Simulation summary

MgAl2Se4 (magnesium aluminum selenide) [R-3m] by evGW@r²SCAN => calculated bandgap energy 3.13 eV
WAlO4 [Cmmm], -1.5% uniaxial strain along [010] by DFT-LDA => electronic DOS in a window of about ±0.2 eV centered on the Fermi energy 0.215 states/eV per atom
CrHfF6 [I4/mmm], spins ferromagnetic by GGA-PBEsol => cell volume per atom 17.0 Å3/atom
GeC [P63/mmc], -3.6% uniaxial strain along [0001], other dimensions held by DFT-LDA => lowest zone-centre optic mode frequency (negative when imaginary) 28.88 cm^-1
WMn2Ge [P4/mmm], +0.75% biaxial strain in the (001) plane by HSE06 hybrid DFT => electronic DOS in a window of about ±0.2 eV centered on the Fermi energy 0.146 states/eV per atom
Ir-Ni-Ru compound Ir6NiRu [Cmmm] by MACE-MPA-0 (machine-learned potential) => G_Hill 203.0 GPa, VRH Young's modulus 517.6 GPa, Poisson's ratio (Hill) 0.275, longitudinal wave speed c_L in a polycrystal 5.802 km s⁻¹, polycrystalline transverse sound velocity 3.233 km s⁻¹, elastic Debye temperature θ_D 444.4 K
Li2ZnTi3O8 (lithium zinc titanium oxide) [P213], under biaxial strain of +0.8% in the (001) plane by r2SCAN meta-GGA => cell volume per atom 10.5 Å3/atom
LiGaO2 (lithium metagallate) [P63/mmc] by HSE06 hybrid DFT => calculated E_g (direct) 4.551 eV; vs experimental value: LiGaO2 (Pna21): band gap 5.2 eV
MoCoNi2Si5 (molybdenum cobalt nickel silicide) [Imm2] by r2SCAN meta-GGA => ΔH_f -0.29 eV/atom
ScCoF6 (scandium cobalt fluoride) [R-3] by BEEF-vdW (remark: doubtful: it includes the strain energy of another functional's geometry) => ΔH_f -2.91 eV/atom
ZnAs2Te [R3m], under biaxial strain of +1% in the (0001) plane by DFT-LDA => calculated bandgap energy 0.44 eV
Ca2CdPt4Ge3 (calcium cadmium platinum germanide) [P-4m2] by HSE06 hybrid DFT => bulk modulus B 89 GPa
MgZrF6 (magnesium fluorozirconate) [P4/mmm], ε_biax = +2.4% in the (001) plane, all other strains zero by HSE06 hybrid DFT => calculated E_g (direct) 2.267 eV
TiNbSb (titanium niobium antimonide) [I4mm] by GGA-PBEsol => ΔH_f -0.38 eV/atom
Mg-Ti-Rh compound Mg3TiRh4 [P4/mmm] by GGA-PBEsol => cell volume per atom 14.4 Å3/atom
Pd-Pt compound PdPt4 [C2/m] by OFR2 => calculated bandgap energy 0.00 eV